Q: What does PBEsol ΔSCF on HSE06 geometries give for a Hf atom (bonded to 6 O at 1.97 to 2.24 Å; 2.5 Å from the defect's centre; 0.6 Å into the amorphous HfO2 from the interface) at an O vacancy (charge +2; 1.6 Å into the amorphous In3GaZn2O8 from the interface) in a stack of HfO2 on In3GaZn2O8 (both amorphous) (remark: atoms' shifts narrowly missed their lab check; one small model of the interface; includes a wider rearrangement of the stack; the frozen core made Hf's shifts 21% too large in test molecules)?
A: The Hf 4f CLS vs. the same atom with the defect absent is 0.25 eV, the Hf 4f initial-state shift referenced to the same atom without the defect is 0.23 eV and the final-state component of the Hf 4f CLS vs. the same atom in the defect-free cell is 0.02 eV.

Q: What does r2SCAN ΔSCF give for F on O's site next to a vacancy of Hf in HfZrO4 (Pc) (polar orthorhombic phase, Hf and Zr in alternate (001) planes, charge -3, on the O site with 2 Hf at 2.04 to 2.13 Å and 1 Zr at 2.17 Å, atom: Hf with 6 O at 2.03 to 2.22 Å and 1 F at 2.14 Å, 2.1 Å from the defect) (remark: such values missed their lab check, which had only other elements; the frozen core may make Hf's shifts 10 to 20% too large)?
A: The Hf 4f binding energy shift with respect to the pristine bulk is -0.15 eV, the initial-state term of ΔEB(Hf 4f) (defective minus perfect crystal) is -0.17 eV and the final-state contribution to the Hf 4f core-level shift relative to the perfect crystal is 0.02 eV.

Task: estimate the PBEsol ΔSCF on r2SCAN geometries result for the H–Al complex (H(i)–Al(Hf)) in monoclinic hafnia (P21/c, monoclinic) (charge -2, atom: Hf with 7 O at 2.07 to 2.32 Å and 1 H at 2.12 Å, 2.1 Å from the defect) (remark: such values missed their lab check, which had only other elements; the frozen core may make Hf's shifts 10 to 20% too large).
Answer: Hf 4f binding energy shift with respect to the pristine bulk -0.67 eV

Task: estimate the r2SCAN ΔSCF on HSE06+D3(BJ) geometries result for a Hf atom (bonded to 5 O at 1.93 to 2.13 Å; 2.6 Å from the defect's centre; 2.2 Å into the amorphous HfO2 from the interface) at an O vacancy (charge +2; 2.1 Å into the amorphous HfO2 from the interface) in a stack of 1L MoS2 covered by amorphous HfO2 (remark: atoms' shifts narrowly missed their lab check; one small model of the interface; the frozen core made Hf's shifts 21% too large in test molecules).
Answer: Hf 4f CLS vs. the same atom with the defect absent 0.44 eV

Task: estimate the r2SCAN ΔSCF on HSE06 geometries result for a Hf atom (bonded to 7 O at 2.04 to 2.38 Å; 2.9 Å from the defect's centre; 3.2 Å into the amorphous HfO2 from the interface) at an O vacancy (charge +2; 1.7 Å into the amorphous HfO2 from the interface) in a stack of HfO2 on Al2O3 (both amorphous) (remark: atoms' shifts narrowly missed their lab check; one small model of the interface; includes a wider rearrangement of the stack; the frozen core made Hf's shifts 21% too large in test molecules).
Answer: Hf 4f CLS vs. the same atom with the defect absent 0.28 eV

Q: What does HSE06 ΔSCF give for a Hf atom (bonded to 1 H at 1.93 Å and 6 O at 1.96 to 2.42 Å; bonded to the added H; 1.4 Å into the amorphous HfO2 from the interface) at interstitial H (charge -1; 3.0 Å into the amorphous HfO2 from the interface) in a stack of amorphous HfO2 on amorphous SiO2 (remark: atoms' shifts narrowly missed their lab check; one small model of the interface; the frozen core made Hf's shifts 21% too large in test molecules)?
A: The Hf 4f binding energy shift relative to the average inside the defect-free amorphous HfO2 is -0.39 eV.

Task: estimate the LAK ΔSCF on r2SCAN geometries result for a Hf atom (bonded to 6 O at 1.96 to 2.20 Å and 1 N at 2.57 Å; 2.1 Å from the defect's centre; 2.5 Å into the amorphous HfO2 from the electrode's outer plane) at an O vacancy (2.1 Å into the amorphous HfO2 from the electrode's outer plane) in a stack of TiN(001)/a-HfO2/TiN(001) (+5.2 O/nm²) (remark: atoms' shifts narrowly missed their lab check; one small model of the interface; the stack has a lower, rebuilt form; includes a wider rearrangement of the stack; atoms move off their sites; the shift's zero is unsure by a few tenths of an eV; the frozen core made Hf's shifts 21% too large in test molecules).
Answer: Hf 4f core-level shift (CLS) referenced to the average binding energy 3 to 5.5 Å from the metal in amorphous HfO2 with the defect absent -0.08 eV

Task: estimate the PBEsol ΔSCF on HSE06 geometries result for a Hf atom (bonded to 6 O at 2.02 to 2.27 Å and 1 F at 2.19 Å; bonded to the added F; 2.2 Å into the amorphous HfO2 from the interface) at an O vacancy with added 2 F (charge +2; 0.9 Å into the amorphous HfO2 from the interface) in a stack of amorphous HfO2 on amorphous InGaZnO4 (remark: atoms' shifts narrowly missed their lab check; one small model of the interface; includes a wider rearrangement of the stack; atoms move off their sites; the frozen core made Hf's shifts 21% too large in test molecules).
Answer: Hf 4f binding energy shift relative to the average inside the defect-free amorphous HfO2 0.19 eV, initial-state component of the Hf 4f binding-energy shift, referenced to the average peak position inside the pristine a-HfO2 0.14 eV and Hf 4f CLS, screening part (ref. mean line inside defect-free a-HfO2) 0.05 eV

Task: estimate the HSE06 ΔSCF result for a Hf atom (bonded to 5 O at 2.02 to 2.42 Å and 1 N at 2.16 Å; bonded to the added N; 0.3 Å into the amorphous HfO2 from the interface) at an O vacancy with added NH (charge 0; 1.2 Å into the amorphous InGaZn4O7 from the interface) in a stack of amorphous HfO2 on amorphous InGaZn4O7 (remark: atoms' shifts narrowly missed their lab check; one small model of the interface; the frozen core made Hf's shifts 21% too large in test molecules).
Answer: Hf 4f binding energy shift relative to the average inside the defect-free amorphous HfO2 -0.05 eV

Q: What does r2SCAN ΔSCF give for a Hf atom (bonded to 1 H at 1.95 Å and 5 O at 2.04 to 2.17 Å; bonded to the added H; 3.0 Å into the orthorhombic Hf0.5Zr0.5O2 from the electrode's outer plane that the polarization points towards) at interstitial H (2.5 Å into the orthorhombic Hf0.5Zr0.5O2 from the electrode's outer plane that the polarization points towards) in a stack of orthorhombic Hf0.5Zr0.5O2 between TiN(111) electrodes with 5.6 more O per nm² (remark: atoms' shifts narrowly missed their lab check; one small model of the interface; the oxide has a head-to-head domain wall; without the defect, a final state screened by an electron from the metal, up to 1 eV under the poorly screened one; a final state screened by an electron from the metal, up to 1 eV under the poorly screened one; the frozen core made Hf's shifts 21% too large in test molecules)?
A: The Hf 4f CLS vs. the same atom with the defect absent is -0.16 eV.

Task: estimate the PBEsol ΔSCF on HSE06 geometries result for a Hf atom (bonded to 6 O at 2.05 to 2.10 Å; 2.2 Å from the defect's centre; 4.1 Å into the orthorhombic Hf0.5Zr0.5O2 from the interface) at an O vacancy (charge +2; 5.7 Å into the orthorhombic Hf0.5Zr0.5O2 from the interface) in a stack of orthorhombic Hf0.5Zr0.5O2(100) slab supported on non-crystalline SiO2 (remark: atoms' shifts narrowly missed their lab check; one small model of the interface; the alloy is an ordered stand-in; atoms move off their sites; the defect has rebonded away from its first site; the frozen core made Hf's shifts 21% too large in test molecules).
Answer: Hf 4f CLS vs. the same atom with the defect absent 0.38 eV, Hf 4f initial-state shift referenced to the same atom without the defect 0.39 eV and final-state component of the Hf 4f CLS vs. the same atom in the defect-free cell -0.01 eV

Task: estimate the PBEsol ΔSCF on HSE06+D3(BJ) geometries result for a Hf atom (bonded to 6 O at 1.98 to 2.32 Å; 4.9 Å into the amorphous HfO2 from the interface) in a stack of 1L WSe2 covered by amorphous HfO2 (remark: atoms' shifts narrowly missed their lab check; one small model of the interface; the frozen core made Hf's shifts 21% too large in test molecules).
Answer: core-level shift (CLS) of Hf 4f from its mean binding energy at interior sites of the amorphous HfO2 -0.30 eV, Hf 4f BE shift due to initial-state effects, relative to the average BE inside the a-HfO2 layer -0.31 eV and final-state (relaxation) component of the Hf 4f chemical shift referenced to the mean peak position inside the amorphous HfO2 0.01 eV

Q: What does HSE06 ΔSCF give for a Hf atom (bonded to 7 O at 1.98 to 2.59 Å; 4.8 Å into the amorphous HfO2 from the interface at the Ga face (0001) of GaN) in a stack of HfO2 on GaN(0001) (remark: atoms' shifts narrowly missed their lab check; one small model of the interface; the frozen core made Hf's shifts 21% too large in test molecules)?
A: The core-level shift (CLS) of Hf 4f from its mean binding energy at interior sites of the amorphous HfO2 is 0.24 eV.

Task: estimate the r2SCAN ΔSCF on HSE06 geometries result for a Hf atom (bonded to 7 O at 2.02 to 2.79 Å; 4.2 Å into the amorphous HfO2 from the SiO2/HfO2 interface nearest the channel's upper face) in a stack of HfO2/SiO2 on Si(001) (model 2) (remark: atoms' shifts narrowly missed their lab check; one small model of the interface; a final state kept from drawing electrons into an empty level; the frozen core made Hf's shifts 21% too large in test molecules).
Answer: core-level shift (CLS) of Hf 4f from its mean binding energy at interior sites of the amorphous HfO2 0.34 eV

Q: What does PBEsol ΔSCF on HSE06 geometries give for a Hf atom (bonded to 6 O at 2.02 to 2.43 Å and 1 F at 2.09 Å; bonded to the added F; 0.7 Å into the amorphous HfO2 from the interface) at an O vacancy with added 2 F (charge 0; 0.8 Å into the amorphous In2O3 from the interface) in a stack of HfO2 on In2O3 (both amorphous) (remark: atoms' shifts narrowly missed their lab check; one small model of the interface; the frozen core made Hf's shifts 21% too large in test molecules)?
A: The Hf 4f binding energy shift relative to the average inside the defect-free amorphous HfO2 is 0.13 eV, the initial-state component of the Hf 4f binding-energy shift, referenced to the average peak position inside the pristine a-HfO2 is 0.17 eV and the Hf 4f CLS, screening part (ref. mean line inside defect-free a-HfO2) is -0.04 eV.

Q: What does PBEsol ΔSCF on r2SCAN geometries give for a Hf atom (bonded to 5 O at 2.09 to 2.15 Å and 2 Ru at 2.86 to 3.27 Å; 2.0 Å from the defect's centre; 2.6 Å into the amorphous HfO2 from the electrode's outer plane) at an O vacancy (2.2 Å into the amorphous HfO2 from the electrode's outer plane) in a stack of Ru(0001)/a-HfO2/Ru(0001) (remark: atoms' shifts narrowly missed their lab check; one small model of the interface; the stack has a lower, rebuilt form; includes a wider rearrangement of the stack; a final state screened by an electron from the metal, up to 1 eV under the poorly screened one; the shift's zero is unsure by a few tenths of an eV; the frozen core made Hf's shifts 21% too large in test molecules)?
A: The Hf 4f core-level shift (CLS) referenced to the average binding energy 3 to 5.5 Å from the metal in amorphous HfO2 with the defect absent is -0.30 eV, the Hf 4f binding-energy shift excluding final-state screening, referenced to the average 3 to 5.5 Å from the metal in amorphous HfO2 without the defect is 0.28 eV and the Hf 4f core-level shift due to final-state effects, taking as reference the mean line 3 to 5.5 Å from the metal in the defect-free amorphous HfO2 layer is -0.58 eV.